{"formula": "loss of one H atom from adsorbed Ir(CH₂CHCH₂)₃ to the Ir(211) surface, leaving Ir(CH₂CHCH₂)₂(CH₂CHCH)* and H*, at a hydrogen precoverage of 5.5 atoms per nm²", "case": "1.82 nm² cell", "xc": "harmonic transition-state theory on r2SCAN+rVV10//rev-vdW-DF2", "remark": "the same calculation in rev-vdW-DF2 missed its lab check on clean surfaces' barriers; the barrier may be too high, as the path starts above the reactants' lowest state; may be too fast, as any rise to the separated fragments isn't counted", "log10(k_f/s⁻¹) at 200 °C": 6.6, "log10(k_f/s⁻¹) at 300 °C": 7.8, "log10(k_f/s⁻¹) at 400 °C": 8.6}
{"formula": "cleavage of CH₃CH(CH₃)NC(CH₃)N* into CH₃CH(CH₃)NCCH₃* and N* on the Al/Cu-terminated (101) surface of θ-phase CuAl₂", "xc": "harmonic transition-state theory on rev-vdW-DF2", "remark": "this method missed its lab check on barriers; the surface itself rearranges", "log10(k_f/s⁻¹) at 200 °C": 1.2, "log10(k_f/s⁻¹) at 300 °C": 3.1, "log10(k_f/s⁻¹) at 400 °C": 4.4}